Simulation summary

We ran r²SCAN+U+rVV10 on BaCoSiO4 (space group P63) and found that its bulk modulus is 78 GPa. We ran r²SCAN+U on Mn5O8 (space group C2/m) and found that its bulk modulus is 157 GPa. When KTeF5 (potassium pentafluorotellurate) (space group No. 57) is calculated with r²SCAN, the bulk modulus is 15 GPa. When TaW3 (space group No. 225) is calculated with r²SCAN, the bulk modulus is 292 GPa. We ran r²SCAN on BaGe3 (space group I4/mmm) and found that its bulk modulus is 47 GPa. We ran r²SCAN on ZrRhAs (space group No. 216) and found that its bulk modulus is 160 GPa. We ran r²SCAN on D022 TaPd3 (space group I4/mmm) and found that its bulk modulus is 231 GPa. When Ga2AlPSe3 (space group No. 8) is calculated with r²SCAN+rVV10, the bulk modulus is 52 GPa. When bayerite Al(OH)3 (space group P21/c) is calculated with r²SCAN+rVV10, the bulk modulus is 63 GPa. As measured, Al(OH)3 (phase not stated) has a bulk modulus of 49 GPa. When Co2PS3 (space group No. 4) is calculated with r²SCAN, the bulk modulus is 135 GPa. When OsGe2 (space group C2/m) is calculated with r²SCAN, the bulk modulus is 181 GPa. When Ti5Fe3 (space group No. 123) is calculated with r²SCAN, the bulk modulus is 160 GPa. When Hf2NbFe8Al (space group No. 160) is calculated with r²SCAN, the bulk modulus is 150 GPa. We ran r²SCAN on Th2Zn17-type Sm2Fe15Al2 (space group No. 166) and found that its bulk modulus is 122 GPa. We ran r²SCAN on BaThSb2 (space group No. 141) and found that its bulk modulus is 48 GPa. When Hg2CdS3 (space group Cc) is calculated with r²SCAN+rVV10, the bulk modulus is 62 GPa.